| Compound | Space group | System | Theory | Remark | Result |
|---|---|---|---|---|---|
| gas-phase ligand exchange MoO2F2 + CH3CH(CH3)OH → MoO2(CH3CH(CH3)O)F + HF | - | - | ωB97M-V//ωB97X-D3(BJ) | - | κ_Eck at 100 °C for the highest-lying TS 1.2; κ_Eck at 200 °C for the highest-lying TS 1.1; κ_Eck at 300 °C for the highest-lying TS 1.1; κ_Eck at 400 °C for the highest-lying TS 1.1 |
| transition state of the gas-phase protolysis RuCp2 + HBr → RuCpBr + CpH | - | singlet PES | ωB97X-D3(BJ) | - | magnitude of the imaginary vibrational frequency 364 1/cm; sum of Hirshfeld charges on the atoms of the first reactant 0.55 e |
| a-Ga-Zn-O (cation ratio Ga:Zn = 1:2) | - | Ga atom (neighbours O at 1.82, 1.82 and 1.88 Å; H at 1.58 Å; nearest metal Zn at 3.07 Å; 1.58 Å from the defect) at an O vacancy holding one H (charge 0; as H on metal; the missing O was bonded to 2 Ga and 1 Zn; nearest metals Ga at 1.7 Å, Ga at 2.0 Å, Zn at 2.1 Å, Zn at 2.5 Å and Zn at 3.4 Å) | r²SCAN | not checked against measurements; a learned potential made the glass; this method's Ga and In couplings were 30 to 70% too small in two measured radicals; the isotropic part lacks core polarization; this form is never the stable one in HSE06 | isotropic hyperfine coupling a_iso of gallium-69 294 MHz; principal value of A(⁶⁹Ga) with the smallest magnitude 279 MHz; intermediate-magnitude principal value of the ⁶⁹Ga hyperfine tensor 280 MHz; principal ⁶⁹Ga hyperfine coupling constant of largest magnitude 325 MHz |
| diamond-cubic Ge | Fd-3m | C on Ge's site next to N on Ge's site, at the measured lattice, charge -3, C1 symmetry, local vibrational mode: the highest of 5, mainly a stretch of C-N | r²SCAN | - | mode frequency (harmonic) 1660 1/cm; vibrational wavenumber in the harmonic approximation using a cell with 64 sites and a single k point 1682 1/cm; ν̃_harm (¹⁴N → ¹⁵N at the defect's N) 1632 1/cm; harmonic wavenumber ν̃ with the defect's carbon-12 atom replaced by carbon-13 1628 1/cm |
| amorphous In-Ga-Zn-O (In:Ga:Zn = 1:1:2) | - | O atom (neighbours Zn at 1.90 Å (which has 4 O), Zn at 2.02 Å (4 O), In at 2.11 Å (6 O), In at 2.20 Å (6 O)), melt-quench model no. 7, without defects | LAK ΔSCF on r2SCAN geometries | not checked against measurements; a learned potential made the glass | O 1s core-level shift (CLS) from the mean O binding energy in the pristine film -0.13 eV |
| beta-N4Si3 | - | C-Ge pair (C_Si–Ge_Si), total magnetic moment 0 μB for q = 0 and 1 μB for q = -1, metastable configuration at q = 0 | r²SCAN | such barriers missed their lab check, and real ones can be far lower | classical hole trapping barrier from configuration-coordinate potential energy curves, defect charge -1 before capture 2.44 eV |
| a single Ge adatom on Mo(211) | - | - | RPBE | the same calculation in r2SCAN+rVV10 missed its lab check on barriers | Ea for hopping along the fast-diffusion direction 0.415 eV; Ed (hopping, second easiest direction) 1.474 eV; surface exchange barrier 1.584 eV |
| (0001) GaN capped with HfO2 | - | O atom (bonded to 2 Hf at 1.90 to 1.94 Å with an angle of 142°; 0.8 Å from the defect's centre; 2.4 Å into the amorphous HfO2 from the interface at the Ga face (0001) of GaN) at an O vacancy (charge 0; 2.5 Å into the amorphous HfO2 from the interface at the Ga face (0001) of GaN) in a stack | HSE06 ΔSCF | atoms' shifts narrowly missed their lab check; one small model of the interface; atoms move off their sites | O 1s XPS peak shift toward higher binding energy from the average position inside the amorphous HfO2 before the defect is introduced -0.90 eV |
| α-quartz SiO2(10-10) with 7.6 vicinal silanols per nm² | - | band of the antisymmetric deformation of CH3 bonded to Si (6 modes per cell) at the reacting site after the step O-H* + SiMe3(NMe2) → O-SiMe3* + HNMe2, lateral cell size 1.3 nm² | r2SCAN+rVV10 | such values missed their lab check in r2SCAN+rVV10; the product may have lower forms | harmonic frequency ω of the band's lowest-frequency mode 1433 1/cm; harmonic frequency ω of the band's highest-frequency mode 1460 1/cm; harmonic vibrational frequency for an electric field normal to the surface 1458 1/cm; harmonic wavenumber for an electric field parallel to the surface 1447 1/cm |
| HfO4Zr | Pc, No. 7 | N interstitial (N_i), total magnetization (μB): 1 for q = 0, 0 for q = -1 | HISS | such values missed their lab check | structural relaxation energy of the q = 0 state from the atomic positions of the q = -1 state 1.95 eV; structural relaxation energy of the q = -1 state from the atomic positions of the q = 0 state 1.80 eV |
| Al(C2H5)3Cl* → Al(C2H5)2Cl* + C2H5* on Al-terminated NiAl(100) | - | - | RPBE//rev-vdW-DF2 | this method puts whole depositions too far uphill | reaction energy for separately adsorbed reactants and products -0.85 eV |
| F-terminated monoclinic HfO2(001) (7.6 bridging F/nm²) | - | C atom (bonded to H, N and C; one of 2 alike) of intact adsorbed pyridine, at a coverage of 0.95/nm² | r2SCAN ΔSCF on r2SCAN+rVV10 geometries | its lab check passed, but had no case like this; one of several forms of this termination; the surface is metastable, as it has a lower form | C 1s binding energy (referenced to the vacuum level of the adsorbate-free surface, calibrated to one measured line) 291.73 eV |